Computed values

surface-hydroxylated anatase TiO₂(001) (4.7 OH_t/nm²) by r2SCAN on r2SCAN+rVV10 geometries (remark: the real surface's full reconstruction is left out) -> optical dielectric constant ε∞ at the center of a thin slab, perpendicular to the surface 5.6
fluorinated (-111) face of monoclinic-phase ZrO₂ carrying 18.0 fluorine atoms per square nanometer by r2SCAN on r2SCAN+rVV10 geometries (remark: the surface is metastable, as it has a lower form) -> optical dielectric constant ε∞ at the center of a thin slab, perpendicular to the surface 4.8
amorphous indium-zinc oxide with a cation ratio of In:Zn = 5:1 by r2SCAN meta-GGA (remark: a learned potential made the glass) -> high-frequency relative permittivity (ε∞) 4.53, density 6.63 g/cm³
amorphous indium silicon zinc oxide with In:Si:Zn = 3:1:2 by DD-PBE0 (remark: a learned potential made the glass; not checked against measurements) -> high-frequency relative permittivity (ε∞) 3.54
amorphous In-Zn oxide (In:Zn = 1:5) by r2SCAN meta-GGA (remark: a learned potential made the glass) -> high-frequency relative permittivity (ε∞) 4.54, density 5.92 g/cm³
Si₀.₅Ge₀.₅(100)-(2×1) slab whose dimer atoms each carry one Cl by r2SCAN on r2SCAN+rVV10 geometries (remark: one random arrangement of the alloy) -> optical dielectric constant ε∞ at the center of a thin slab, perpendicular to the surface 12.5
amorphous indium gallium zinc oxide with In:Ga:Zn = 1:1:2 by DD-PBE0 (remark: a learned potential made the glass) -> high-frequency relative permittivity (ε∞) 3.57
amorphous aluminum tin zinc oxide with Al:Sn:Zn = 1:2:4 by DD-PBE0 (remark: a learned potential made the glass; not checked against measurements) -> high-frequency relative permittivity (ε∞) 3.48
amorphous In-Si oxide (In:Si = 5:1) by DD-PBE0 (remark: a learned potential made the glass; not checked against measurements) -> high-frequency relative permittivity (ε∞) 3.65
amorphous In-Ga-Zn oxide (In:Ga:Zn = 3:1:2) by r2SCAN meta-GGA (remark: a learned potential made the glass) -> high-frequency relative permittivity (ε∞) 4.28, density 6.19 g/cm³
amorphous indium-magnesium oxide with a cation ratio of In:Mg = 5:1 by DD-PBE0 (remark: a learned potential made the glass; not checked against measurements) -> high-frequency relative permittivity (ε∞) 3.94
diamond(100)-(2×1), with one H on each dimer atom by r2SCAN on r2SCAN+rVV10 geometries -> optical dielectric constant ε∞ at the center of a thin slab, perpendicular to the surface 6.0
aminated monoclinic HfO₂(001) with 3.8 × 10¹⁴ cm⁻² bridging NH₂ and 3.8 × 10¹⁴ cm⁻² bridging OH by r2SCAN on r2SCAN+rVV10 geometries (remark: the surface is metastable, as it has a lower form) -> optical dielectric constant ε∞ at the center of a thin slab, perpendicular to the surface 4.3
(2×1)-reconstructed Si(100) surface with each dimer atom capped by one Cl by r2SCAN on r2SCAN+rVV10 geometries -> optical dielectric constant ε∞ at the center of a thin slab, perpendicular to the surface 11.3
amorphous In-Si oxide (In:Si = 14:1) by DD-PBE0 (remark: a learned potential made the glass; not checked against measurements) -> high-frequency relative permittivity (ε∞) 3.97
amorphous indium-niobium oxide with a cation ratio of In:Nb = 5:1 by DD-PBE0 (remark: a learned potential made the glass; not checked against measurements) -> high-frequency relative permittivity (ε∞) 4.14